We ran PBE on the IrMoO5 (110) surface in Amm2 (4.1 Å film) (remark: doubtful) and found that its density of states within about 0.2 eV of the Fermi level is 0.162 states/eV per atom.
We ran PW91 on a thin (110)-oriented layer of CoTi (about 8 Å thick, with Ga for the outermost Ti) and found that its density of states within about 0.2 eV of the Fermi level is 0.813 states/eV per atom, its spin polarisation near the Fermi level is -5.94 % and its largest spin moment on one atom is 0.473 μB.
We ran PBEsol on Hf2CN in P-3m1 and found that its density of states within about 0.2 eV of the Fermi level is 0.292 states/eV per atom and its mean Fermi velocity is 5.504 10⁵ m/s.
We ran r2SCAN on the TiSiGe (110) surface in F222 (8.4 Å film) and found that its density of states within about 0.2 eV of the Fermi level is 0.506 states/eV per atom.
When the HfMoCN (11-20) surface in P3m1 (7.4 Å film) is calculated with LDA, the density of states within about 0.2 eV of the Fermi level is 0.560 states/eV per atom.
When the ordered Sn0.5Ge0.5 (0001) surface in P-6m2 (7.0 Å film, hydrogen-capped) is calculated with WC, the density of states within about 0.2 eV of the Fermi level is 0.022 states/eV per atom.
We ran PBE+D3(BJ) on Cu and found that its density of states within about 0.2 eV of the Fermi level is 0.295 states/eV per atom and its mean Fermi velocity is 11.04 10⁵ m/s.
When Ta2NbC3 in Immm is calculated with PBE, the density of states within about 0.2 eV of the Fermi level is 0.306 states/eV per atom.
When the beta-Sn (110) surface (10.3 Å film) is calculated with LDA (remark: doubtful), the density of states within about 0.2 eV of the Fermi level is 0.621 states/eV per atom.
When the (0001) surface of hcp Fe in P63/mmc (3.8 Å film) is calculated with PBEsol (remark: doubtful), the density of states within about 0.2 eV of the Fermi level is 1.931 states/eV per atom.
When ZrTiN in Pmn21 is calculated with PBEsol, the density of states within about 0.2 eV of the Fermi level is 0.504 states/eV per atom.
When the TaMo (100) surface in Cmmm (8.0 Å film) is calculated with PBEsol, the density of states within about 0.2 eV of the Fermi level is 1.115 states/eV per atom.
When CoCuGeSi in Pmn21 is calculated with PBE, the density of states within about 0.2 eV of the Fermi level is 0.369 states/eV per atom.
When the γ-TiAl (110) surface in P4/mmm (10.0 Å film) is calculated with PBE, the density of states within about 0.2 eV of the Fermi level is 0.915 states/eV per atom.
When ZrS2 in P63/mmc is calculated with LDA (remark: doubtful), the density of states within about 0.2 eV of the Fermi level is 0.224 states/eV per atom.
When the (111) facet of awaruite (Ni3Fe) (4.1 Å film) is calculated with PBE (remark: doubtful), the density of states within about 0.2 eV of the Fermi level is 1.245 states/eV per atom.